Computed values

bare monoclinic HfO2(-111), band of the symmetric N-C stretch of CH3 bonded to N (mixed with the Si-O stretch of O bonded to two Hf and Si; the higher in wavenumber of 2 such; one mode per cell) at the reacting site after the step SiMe2(NMe2)2 → SiMe2(NMe2)* + NMe2*, 1.3 nm² cell
functional: PBEsol
remark: not checked against measurements; the product may have lower forms; rough, from few k-points
IR intensity per cell summed over both in-plane directions: 13 km/mol

Si dangling bond backed by two O and one Si near the SiO2/Si(111) interface, 1.4 Å into the amorphous SiO2 from interface 1, total charge 0, reaction: Si-H + HF → Si-F + H2
functional: RPBE
remark: one path at one site in one model; the products have a lower arrangement; not checked against measurements
FS energy vs. lone neutral passivated center and HF(g): -0.46 eV

single zinc adatom on 4H-SiC(0001) bearing one H on each top Si atom, unreacted with the surface
functional: rev-vdW-DF2
remark: the same calculation in r2SCAN+rVV10 missed its lab check
−E_ads, relative to the free atom (positive for stable adsorption): 0.09 eV

anatase TiO2 (space group I41/amd), N on O's site next to Y on Ti's site, charge +1, spin 1/2, about Cs symmetry, nucleus: O with 3 Ti at 1.91 to 1.99 Å, 2.7 Å from the atom with the most spin, mean of 2 alike
functional: PBEsol on HSE06 geometries
remark: the sign means little, as η is near 1
eQV_zz/h at the ¹⁷O nucleus: -0.67 MHz

adsorbed Ni(PF3)4 on NiAl(110) (mixed Al/Ni termination, H precoverage 11.0 nm⁻²), 1.64 nm² cell
functional: RPBE//rev-vdW-DF2
remark: the same calculation in rev-vdW-DF2 missed its lab check on clean surfaces
E_ad (negative = bound): 0.25 eV
change in adsorption energy relative to the clean surface (positive = weaker binding): 0.07 eV

gaseous NHMe, name: methylaminyl radical
functional: binary-encounter-Bethe (BEB) theory on G0W0 levels//ωB97X-D3(BJ)
remark: this method missed its lab check
maximum total ionisation cross section by electron impact: 5.43 Å²

amorphous phase of In-Ga-Zn-O with 1:2:1 cation stoichiometry, Ga atom (bonded to 4 O; 3.25 Å from the defect) at an O vacancy holding two H (charge 0; as two H on metals; the missing O was bonded to 2 Ga and 1 Zn; nearest metals Ga at 1.7 Å, Zn at 2.6 Å, Ga at 2.6 Å, Ga at 3.1 Å and Ga at 3.1 Å)
functional: r2SCAN
remark: not checked against measurements; a learned potential made the glass; includes a lasting rearrangement of the glass; with the core hole its sign may differ
Ga 1s BE shift (initial state only) vs. mean Ga BE of the defect-free film: -0.15 eV
initial-state Ga 1s core-level binding energy shift relative to the same atom in the defect-free structure: -0.33 eV

alpha-Al2O3, (Zn_{Al} + H_{i}) complex, net spin 0 μB at charge 0 and 1 μB at charge -1, in a metastable form at charge 0
functional: HISS + one-dimensional multiphonon theory with HSE06 coupling
remark: one charge is never the lowest (negative U); one vibration describes it poorly; from an extrapolated curve; such values missed their lab check badly, and real capture can be far faster
direct non-radiative multiphonon capture cross-section for electrons at 300 K, defect initially in charge state 0: 2.1e-18 cm²

reaction Rh(CH2CHCH2)(CO)* → Rh(CH2CHCH2)* + CO* on Si-terminated MnP-type RhSi(011) (axes b < a < c) precovered with 6.3 Cl per nm², 1.58 nm² cell
functional: RPBE//rev-vdW-DF2
remark: this method puts whole depositions too far uphill
reaction energy E_rxn, non-interacting separate adsorbates: -0.23 eV

ordered Hf0.5Zr0.5O2 (space group Pc, #7), (Al_{Hf} + Y_{Hf}) complex, polar orthorhombic phase, Hf and Zr in alternate (001) planes, charge -1, spin 1/2, about C1 symmetry, nucleus: Zr with 7 O at 2.02 to 2.33 Å, 2.33 Å from the atom with the most spin
functional: PBEsol on HSE06 geometries
remark: this charge is never the stable one; the isotropic part lacks core polarization
⁹¹Zr anisotropic hyperfine coupling constant b (A∥ = a + 2b): -0.36 MHz

α-cristobalite SiO2(101) with a single-silanol density of 4.9 nm⁻², band of the bend of OH bonded to Hf and Si (one mode per cell) at the reacting site after the step In-O-H* + HfCl4 → In-O-HfCl3* + HCl (earlier: InMe3 binds at O-H and loses Me as CH4, then H2O replaces the grafted group's Me with OH, releasing CH4 (twice)), 1.6 nm² cell
functional: rev-vdW-DF2
remark: such values missed their lab check in r2SCAN+rVV10; the product may have lower forms
harmonic frequency ω: 1207 cm-1

SiO2 on the polar faces of 4H-SiC, C atom (bonded to 1 C at 1.51 Å and 3 Si at 1.94 to 1.98 Å; 1.6 Å from the defect's centre; 6.3 Å into the 4H-SiC from the interface at the Si face (0001) of 4H-SiC) at a Si vacancy (charge +2; 5.8 Å into the 4H-SiC from the interface at the Si face (0001) of 4H-SiC) in a stack
functional: HSE06 ΔSCF
remark: atoms' shifts narrowly missed their lab check; one small model of the interface; atoms move off their sites
shift in the carbon 1s core-electron binding energy from its mean inside the pristine 4H-SiC: 1.83 eV

WS2 monolayer on a polar single-layer α-In2Se3 substrate, √7×√7 on 2×2 cells, rotated by 19°, the polar layer strained to fit, as the polar layer's dipole switches from away from WS2 to toward it
functional: rev-vdW-DF2
remark: not checked against measurements
ESP step change (top-side vacuum minus bottom-side vacuum): 2.003 V
CBO change (WS2 minus polar layer): -0.905 eV
mean electrostatic potential shift Δφ at the atoms of WS2 minus that at the atoms of the polar layer: 0.929 V

AlN (P63mc) with Sn on 6.25% of the Al sites (3.0×10²¹ cm⁻³), periodic array of neutral dopants, at the undoped r2SCAN lattice, no spin-orbit coupling
functional: r2SCAN
remark: not checked against measurements; its carriers are neither clearly free nor bound
CB group velocity divided by that of the pristine host, corrected for supercell folding and taken at the level one electron per impurity atom would reach: 0.99
unfolded conduction-band spectral weight at the Fermi level expected for one electron per dopant: 66 %
Sn contribution to the conduction band at the energy reached by filling it with one electron per dopant: 35 %
conduction-band character from the original atom on the dopant site before substitution, at the one-electron-per-dopant Fermi level: 5.7 %

amorphous In-Ga-Zn oxide (In:Ga:Zn = 1:1:2), Zn atom (neighbours O at 1.96 and 2.01 Å; H at 1.63 Å; nearest metal Zn at 2.64 Å; 1.63 Å from the defect) at an O vacancy with one H 2.1 Å away (charge 0; as H on metal; the missing O was bonded to 1 In, 1 Ga and 2 Zn; the metals nearest to the vacant site are Zn at 1.6 Å, Zn at 1.9 Å, In at 2.2 Å, Ga at 3.0 Å and Ga at 3.5 Å)
functional: LAK on r²SCAN geometries
remark: a learned potential made the glass; it may ionize in a larger cell; this form is never the stable one in HSE06
s-orbital spin population in the atom's PAW sphere: 0.040 electrons
p-projected spin density integrated over the atomic PAW sphere: 0.066 electrons
n_d↑ − n_d↓ in the atom's PAW sphere: 0.005 electrons

gaseous MgCl(NEtMe), name: chloro(ethylmethylamido)magnesium
functional: binary-encounter-Bethe (BEB) theory on Hartree-Fock orbitals with an ωB97M-V threshold
remark: not checked against measurements
σ_ion (total, electron impact, 50 eV): 15.5 Å²
σ_ion (total, electron impact, 70 eV): 16.2 Å²
σ_ion (total, electron impact, 100 eV): 15.6 Å²
σ_ion (total, electron impact, 200 eV): 12.1 Å²
σ_ion (total, electron impact, 500 eV): 7.01 Å²
σ_ion (total, electron impact, 1000 eV): 4.22 Å²

Si0.5Ge0.5(100)-(2×1):Cl surface with one Cl bonded to each dimer atom, one impact of a neutral 15 eV Ar atom, incident along the normal, aimed at a point 0.1 Å from the highest Si atom, on a line that passes 0.64 Å from Cl 1.9 Å above the top and 0.10 Å from Si at the top, slab at 0 K, depths below the host's highest atom, negative above it
functional: r²SCAN molecular dynamics
remark: one trajectory, not a mean
potential energy gain after 60 fs: 3.73 eV
potential energy gain after 98.3 fs: 8.88 eV
potential energy gain after 182.3 fs: 10.41 eV
potential energy gain after 266.3 fs: 8.28 eV
potential energy gain after 350.3 fs: 6.82 eV
potential energy gain after 434.3 fs: 7.55 eV

Ge(100) 2×1 with both atoms of every dimer bearing one Cl, etch step (*Ge)GeCl3 + Br(g) → *Ge• + GeBrCl3(g) (Br• breaking the last Ge-Ge back bond; once the site has reacted with 2 Cl2), 1.28 nm² cell
functional: RPBE//r²SCAN+rVV10
remark: r2SCAN+rVV10 missed its lab check on barriers; includes the strain of a crowded layer; semilocal DFT tends to lower or remove radicals' barriers
E_a from the adsorbed state: 0.50 eV
reverse activation barrier relative to the adsorbed products: 4.52 eV

Ru(10-10) without adsorbates, recoil ejection of Ru from the surface, kick along the outward normal to the Ru atom, which has 10 Ru-Ru bonds to the surface and lies 0.68 Å below the highest atom, 0.92 nm² cell at 0 K
functional: r²SCAN molecular dynamics
remark: this method missed its lab check on differences between elements' cohesive energies; r2SCAN probably overstates the slab's magnetism
recoil ejection threshold: 8.65 eV
threshold recoil energy as a multiple of the removal energy without relaxation: 1.06

amorphous Ga-Zn mixed oxide with a molar Ga-to-Zn ratio of 1:2, O atom (bonded to 1 Ga and 3 Zn; 3.32 Å from the defect) at interstitial H (charge -1; as H on metal; nearest metals Ga at 1.6 Å, Ga at 2.4 Å, Zn at 3.0 Å, Zn at 3.2 Å and Zn at 3.3 Å)
functional: LAK on r²SCAN geometries
remark: such values missed their lab check; a learned potential made the glass; usually not the lowest form at this charge; includes a lasting rearrangement of the glass
oxygen-17 quadrupolar coupling C_Q: -2.71 MHz

AlP (space group F-43m) doped with 3.8×10²⁰ cm⁻³ S occupying 1.56% of the P sublattice, periodic array of neutral dopants, at the undoped r2SCAN lattice, no spin-orbit coupling
functional: r2SCAN
remark: not checked against measurements
energy shift of the top of the valence band on doping, with the cores of the host atoms lined up: -0.022 eV
fraction of spectral weight preserved at the valence band edge: 97 %
S contribution to the valence band maximum: 0.3 %
energy shift of the bottom of the conduction band on doping, with the cores of the host atoms lined up: -0.028 eV
Bloch spectral weight of the CB edge: 99 %
atom-projected weight of S at the conduction band edge E_C: 1.4 %

diamond cubic Si, (In_{Si} + Se_{Si}) complex, net spin 0 μB at charge +1 and 1 μB at charge 0
functional: r2SCAN
remark: such values missed their lab check
emission FWHM at 0 K for electron capture in charge state +1: 0.05 eV
spectral width of the emission at T = 0 K (h⁺ capture, initial q = 0): 0.07 eV

near-interfacial O_i defect in an a-HfO2/a-InGaZn4O7 stack, 0.5 Å into the amorphous InGaZn4O7 from interface 1, bonded to 2 O at charge +2, bonded to 2 Hf + 1 Zn at charge -2
functional: TASK
remark: one site in one model; the glass itself may hold the carrier; the defect moves or rebonds away from this site; its depth differs with its charge; the same calculation in HSE06 missed its lab check
Fermi level above the amorphous InGaZn4O7 VBM at which charge states +2 and 0 have equal formation energy: 0.11 eV

Ag (space group Fm-3m, #225), N trapped at a vacancy, N next to 5 Ag, including the vacancy's formation, N taken from N2 gas
functional: RPBE on rescaled r²SCAN geometries
remark: not checked against measurements; a site further from the vacancy may bind it more
E_sol (no ZPE): 4.03 eV
heat of solution with the ZPE correction calculated in r2SCAN: 4.02 eV

monoclinic ZrO2 (space group P21/c, #14), (Al_{Zr} + C_{O}) complex, charge 0, spin 1/2, on the O site with 3 Zr at a mean 2.09 Å, about C1 symmetry, nucleus: Al with 3 O at 1.78 to 1.89 Å and 1 C at 1.95 Å, part of the defect, 1.95 Å from the atom with the most spin
functional: r²SCAN on HSE06 geometries
remark: this charge is never the stable one
e²qQ/h of ²⁷Al: -14.2 MHz
spin-up minus spin-down electron count in the atom's Voronoi cell: 0.003 electrons

monolayer H-WTe2 on a polar monolayer of α-In2Se3-type Ga2S3, 1×1 on 1×1 cells, the polar layer strained to fit, the polar layer's dipole away from H-WTe2, which lies on its sixfold side
functional: optB86b-vdW
remark: not checked against measurements; rough, as the gap is nearly or fully closed
energy of the valence band top measured from the vacuum level above: -4.886 eV
CBM energy referenced to the top-surface vacuum level: -4.764 eV

amorphous phase of In-Ga-Zn-O with 5:1:6 cation stoichiometry, O atom (bonded to 2 In and 2 Zn; 3.85 Å from the defect) at interstitial H (charge -1; as H on metal; nearest metals Zn at 1.6 Å, In at 2.0 Å, In at 3.3 Å, In at 3.3 Å and Zn at 3.4 Å)
functional: LAK on r²SCAN geometries
remark: such values missed their lab check; a learned potential made the glass; usually not the lowest form at this charge
oxygen-17 quadrupolar coupling C_Q: -2.32 MHz

Ga2O3 with an amorphous structure, O atom (bonded to 3 Ga; to 4 Ga without the defect; 3.97 Å from the defect) at interstitial H (charge +1; as a hydroxyl; nearest metals Ga at 2.4 Å, Ga at 2.5 Å, Ga at 2.7 Å, Ga at 3.0 Å and Ga at 3.5 Å)
functional: HSE06 on r²SCAN geometries
remark: such values missed their lab check; a learned potential made the glass; includes a lasting rearrangement of the glass
oxygen-17 quadrupolar coupling C_Q: 5.46 MHz

gaseous NbO(OH)(OiPr)2⁺, doublet, cation of: hydroxodiisopropoxooxoniobium
functional: ωB97X-D3(BJ)
Hirshfeld atomic charge of Nb: 1.04 e
Hirshfeld atomic charge of the terminal O on the Nb centre: -0.37 e
Hirshfeld charge on the OH ligand: -0.12 e
least positive Hirshfeld charge on one isopropoxo ligand: 0.00 e
most positive Hirshfeld charge on one isopropoxo ligand: 0.45 e
Hirshfeld spin population on the Nb atom: 0.00

amorphous phase of In-Ga-Zn-O with 3:1:1 cation stoichiometry, Ga atom (neighbours O at 1.88, 1.99, 2.03 and 2.06 Å; H at 1.58 Å; nearest metal Zn at 2.92 Å; 1.58 Å from the defect) at an O vacancy holding one H (charge +1; as H on metal; the missing O was bonded to 1 In and 2 Ga; nearest metals Ga at 1.9 Å, Ga at 2.2 Å, In at 2.8 Å, In at 3.4 Å and In at 3.5 Å)
functional: HSE06 on r²SCAN geometries
remark: such values missed their lab check; a learned potential made the glass
gallium-71 quadrupolar coupling C_Q: -33.0 MHz
EFG asymmetry parameter η: 0.41

O vacancy with added H near the amorphous HfO2/amorphous Al2O3 interface, 0.1 Å into the amorphous Al2O3 from interface 1
functional: r2SCAN
remark: one site in one model; the defect moves or rebonds away from this site; a lower structure may be missing; the passivant doesn't stay bonded at the defect; its depth differs with its charge; not checked against measurements
energy change on passivation, atoms exchanged with H2 molecules, Fermi level at midgap of amorphous HfO2 (negative if exothermic): 0.08 eV

LaF3(0001) surface, ligand transfer F* + HCOOH → HCOO* + HF, which hands HCOO to a top La atom (originally bonded to 9 F), 1.33 nm² cell
functional: HSE06-D3(BJ)//r²SCAN+rVV10
remark: r2SCAN+rVV10 missed its lab check on barriers; a lower path may exist; the saddle may be that of another motion
E_a from the adsorbed state: 0.50 eV
energy of the TS referenced to the separated reactants: -0.45 eV
reverse activation barrier relative to the adsorbed products: 0.44 eV
E_a,overall (largest rise from any state to a later one, incl. desorption): 0.91 eV